| Crystal | Space group | Case | Method | Remark | Result | experimental value |
|---|---|---|---|---|---|---|
| monoclinic RuPtNi₂Ge₄ | Pm, monoclinic | (001) biaxial strain, ε∥ = +2.4%, ε⊥ = 0 | DFT-r2SCAN | - | density of states within about 0.2 eV of the Fermi energy 0.279 states/eV per atom | - |
| Pb4C3Ge | Amm2 | -1% biaxial strain in the (010) plane | DFT-r2SCAN | - | density of states within about 0.2 eV of the Fermi energy 0.171 states/eV per atom; E_strain 1.961 meV atom⁻¹; avg. in-plane stress (+ = tension) -1.361 GPa | - |
| hexagonal TaPdGe | P6̄2m, hexagonal | - | DFT-r2SCAN | - | density of states within about 0.2 eV of the Fermi energy 0.790 states/eV per atom | - |
| orthorhombic LaYPt₄Si₄ | Cmmm, orthorhombic | -1% [100] uniaxial strain | DFT-PBEsol | - | density of states within about 0.2 eV of the Fermi energy 0.367 states/eV per atom; E_strain 0.444 meV atom⁻¹; tension-positive uniaxial stress -0.703 GPa | - |
| L12 Fe₃Ga | Pm3̄m, cubic | - | PW91 | - | density of states within about 0.2 eV of the Fermi energy 0.542 states/eV per atom; avg. Fermi velocity vF 2.672 10⁵ m/s; DOS spin polarization near EF -1.71 %; maximum site-projected spin moment 2.305 μ_B | Fe3Ga (Fm-3m): ordered moment = 2.18 μB (for Fe, 298 K, site D) |
| TaN | P63/mmc | - | DFT (LDA) | - | density of states within about 0.2 eV of the Fermi energy 0.259 states/eV per atom; avg. Fermi velocity vF 4.774 10⁵ m/s | - |
| CoAg2Al | P3m1 | at 15 GPa | TPSS | - | density of states within about 0.2 eV of the Fermi energy 0.536 states/eV per atom; avg. Fermi velocity vF 4.465 10⁵ m/s; DOS spin polarization near EF -32.10 %; maximum site-projected spin moment 1.121 μ_B | - |
| tetragonal HfTaO₄ | I4̄m2, tetragonal | external pressure of 12 GPa | DFT-r2SCAN | - | density of states within about 0.2 eV of the Fermi energy 0.456 states/eV per atom | - |
| L12 Ni3Fe | Pm-3m | - | DFT-r2SCAN | - | density of states within about 0.2 eV of the Fermi energy 0.594 states/eV per atom; avg. Fermi velocity vF 3.892 10⁵ m/s; DOS spin polarization near EF -58.02 %; maximum site-projected spin moment 3.163 μ_B | ordered moment = 3.1 μB (single crystal, for Fe, 300 K, atomically ordered, neutron scattering) |
| hexagonal NbWS₂Se₂ | P6̄m2, hexagonal | (0001) biaxial strain, ε∥ = +2%, ε⊥ = 0 | optB88-vdW | - | density of states within about 0.2 eV of the Fermi energy 0.546 states/eV per atom; E_strain 11.76 meV atom⁻¹; avg. in-plane stress (+ = tension) 4.292 GPa | - |
| orthorhombic nickel monogermanide | - | +1.5% (001) biaxial strain | DFT (LDA) | - | density of states within about 0.2 eV of the Fermi energy 0.302 states/eV per atom | - |
| rhombohedral GaBSb₂ | R3m, rhombohedral | - | PBE+D3 | doubtful | density of states within about 0.2 eV of the Fermi energy 0.043 states/eV per atom | - |
| HfTaN2 | P-6m2 | +1.5% uniaxial strain along [0001], other dimensions held | DFT-PBEsol | - | density of states within about 0.2 eV of the Fermi energy 0.307 states/eV per atom; avg. Fermi velocity vF 5.003 10⁵ m/s; E_strain 4.357 meV atom⁻¹; tension-positive uniaxial stress 8.841 GPa | - |
| monoclinic Au₃In₂ | C2/m, monoclinic | - | DFT-PBEsol | - | density of states within about 0.2 eV of the Fermi energy 0.320 states/eV per atom | - |
| MnNi2Ge2 | Cmcm | -3% biaxial strain in the (100) plane, other dimensions held | DFT-PBE | doubtful | density of states within about 0.2 eV of the Fermi energy 1.505 states/eV per atom; E_strain 22.52 meV atom⁻¹; avg. in-plane stress (+ = tension) -9.418 GPa | - |
| PbNaO2 | P4/mmm | - | DFT-PBE | - | density of states within about 0.2 eV of the Fermi energy 0.196 states/eV per atom; avg. Fermi velocity vF 7.120 10⁵ m/s | - |